We ran r²SCAN on the (001) surface of CaNi4Si6 [I-42m] (12.6 Å film) and found that its surface energy σ is 1.17 J/m².
We ran r²SCAN on a BrO2SrTl(001) slab [P21/m] (16.4 Å thick layer) and found that its surface energy σ is 0.53 J/m².
When the (001) facet of tantalum niobium carbide (Ta2NbC3) [Cmcm] (4.4 Å thick layer) is calculated with r²SCAN, the surface energy σ is 1.77 J/m².
We ran PBEsol on an ordered Ta0.5Nb0.5Au(010) slab [Cmm2] (4.2 Å thick layer) and found that its surface energy σ is 1.87 J/m².
When an AsBaF(001) slab [Cmcm] (10.8 Å thick layer) is calculated with optPBE-vdW (remark: doubtful: it includes the strain energy of another functional's geometry), the surface energy σ is 0.52 J/m².
We ran EAM (force field) on the (10-11) facet of W-Fe compound W6Fe7 [R-3m] (12.0 Å thick layer) and found that its surface energy σ is 2.86 J/m².
When the (11-20) surface of Li2BaCaP2 [P-3m1] (6.6 Å film) is calculated with PBEsol, the surface energy σ is 0.82 J/m².
We ran HSE06 on the (100) facet of Mg-W-Rh compound Mg3WRh4 [I4/mmm] (10.9 Å thick layer) (remark: doubtful: it includes the strain energy of another functional's geometry) and found that its surface energy σ is 1.96 J/m².
We ran WC on the (10-10) facet of Au-Cu compound Au3Cu [R-3m] (8.2 Å thick layer) (remark: doubtful: it includes the strain energy of another functional's geometry) and found that its surface energy σ is 1.54 J/m².
When the (100) facet of tin telluride (SnTe3) [P4/nmm] (11.0 Å thick layer) is calculated with PBEsol, the surface energy σ is 0.36 J/m².
We ran PBEsol on the (110) facet of Mg-Pt-Ni-Al compound MgPtNiAl [F-43m] (8.5 Å thick layer) and found that its surface energy σ is 1.39 J/m².
When a Te(111) slab [Pm-3m] (10.9 Å thick layer) is calculated with optB88-vdW (remark: doubtful: it includes the strain energy of another functional's geometry), the surface energy σ is 0.40 J/m².
We ran PET-OMat-S (machine-learned potential) on the (11-20) facet of strontium calcium nitride (SrCa2N2) [P-3m1] (7.9 Å thick layer) and found that its surface energy σ is 0.80 J/m².
When the (101) surface of Ni2Cu [I41/amd] (10.3 Å film) is calculated with MACE-MPA-0 (machine-learned potential), the surface energy σ is 2.41 J/m².
We ran r²SCAN on the (10-11) facet of Ni-Ag-Sn compound Ni2AgSn4 [R-3m] (10.9 Å thick layer) and found that its surface energy σ is 0.82 J/m².
When the (100) facet of strontium cadmium antimonide (Sr2CdSb2) [Cmc21] (4.7 Å thick layer) is calculated with PET-MAD-S 1.6 (machine-learned potential), the surface energy σ is 0.72 J/m².